According to r²SCAN, Be substituted at the Ta position in non-crystalline Ta50N32O18 (site-averaged) (remark: not checked against measurements; a learned potential made the glass) has a site-substitution energy against elemental bulk Be and Ta of 0.22 eV.
At the rev-vdW-DF2 level, one Si_Ti substitutional defect at 2.2 Å depth under the TiN(100) surface (remark: this method missed its lab check on pure metals; run without spin, though it may be magnetic) shows an energy to replace one titanium atom with silicon using the elemental solids as reservoirs of 4.01 eV.